BiNbO4 (Pnna), (121) surface
functional: r²SCAN
surface energy: 0.7 J/m2

GaLaBa2Te3Se2 (Ima2), (100) slab
functional: r²SCAN
remark: perhaps lowered by a distortion
surface energy: 0.4 J/m2

ordered AlAs0.5P0.5 (P-4m2), (100) slab
functional: r²SCAN
surface energy: 0.9 J/m2

LiMn2B7 (lithium manganese boride) (Pm), (101) slab, treated as non-magnetic
functional: r²SCAN
surface energy: 1.5 J/m2

Zn2S (zinc sulfide) (Pa-3), (111) slab
functional: r²SCAN
surface energy: 0.1 J/m2

SrBrF5 (P-1), (001) slab
functional: r²SCAN
surface energy: 0.2 J/m2

wurtzite beryllium telluride, (10-10) slab
functional: r²SCAN+rVV10
surface energy: 0.5 J/m2

BeMgBN (P-3m1), (01-12) slab
functional: r²SCAN
surface energy: 1.4 J/m2

ThSi2-type barium digermanide, (110) slab
functional: r²SCAN
surface energy: 0.5 J/m2

ZnCdSiAs2S (Cmc21), (150) slab
functional: r²SCAN
surface energy: 0.5 J/m2

V-Cr-Mn-Al compound VCr2MnAl (R3m), (10-14) slab
functional: r²SCAN
remark: may be polar
surface energy: 2.2 J/m2

norbergite-type Al3BO6, (021) slab
functional: r²SCAN
surface energy: 2.0 J/m2

BePdSe2 (P42/mmc), (100) surface
functional: r²SCAN
surface energy: 0.7 J/m2

KNaSb2Se4 (P1), (100) surface
functional: r²SCAN+rVV10
remark: may be polar
surface energy: 0.2 J/m2

cobalt metal (Fm-3m), (211) slab
functional: r²SCAN
surface energy: 2.7 J/m2
measured: Co (Fm-3m): mean surface energy 2.282 J/m² (high temperature, near melting point)

tungsten monophosphide (I41md), (116) slab
functional: r²SCAN
surface energy: 1.9 J/m2

Ca3NdCu2Al2O10 (P21), (011) surface
functional: r²SCAN
surface energy: 1.3 J/m2

AgTe3 (silver telluride) (R-3m), (10-14) slab
functional: r²SCAN+rVV10
surface energy: 0.3 J/m2

hexagonal YGaO3 (P63cm), (21-30) surface
functional: r²SCAN
surface energy: 1.0 J/m2

La-Zn-Al compound LaZn10Al (I41/amd), (301) slab
functional: r²SCAN
surface energy: 1.1 J/m2

InSnTaO6 (P42nm), (100) surface
functional: r²SCAN
surface energy: 1.3 J/m2

Ca-Mg-Zn compound Ca3Mg5Zn10 (Cc), (001) slab
functional: r²SCAN
surface energy: 0.9 J/m2

TlI2 (thallium iodide) (P21/c), (10-1) slab
functional: r²SCAN+rVV10
surface energy: 0.2 J/m2

AgZn2AlTe4 (I-42m), (001) surface
functional: r²SCAN
surface energy: 0.4 J/m2

Fe2Sn3Sb (iron tin antimonide) (Fmm2), (101) slab
functional: r²SCAN
surface energy: 0.7 J/m2

Sc5Ta2B13 (scandium tantalum boride) (Cmcm), (131) slab
functional: r²SCAN
surface energy: 2.8 J/m2

AlGe8Sb (Pmn21), (010) slab
functional: r²SCAN+rVV10
surface energy: 0.7 J/m2

Tb-Re-Co compound TbReCo (Cmcm), (112) slab
functional: r²SCAN
surface energy: 1.9 J/m2

Nb2ZrSbTe6 (I4/mmm), (112) slab
functional: r²SCAN+rVV10
surface energy: 0.8 J/m2

Na4LiAgAl2F12 (R3), (01-12) surface
functional: r²SCAN
remark: perhaps lowered by a distortion
surface energy: 0.5 J/m2

omega-phase zirconium, (10-10) slab
functional: r²SCAN+D4
surface energy: 2.1 J/m2
measured: Zr (α (hcp), P63/mmc): mean surface energy 1.9 J/m²

PtTe4 (P4/m), (310) surface
functional: r²SCAN+rVV10
remark: perhaps lowered by a distortion
surface energy: 0.3 J/m2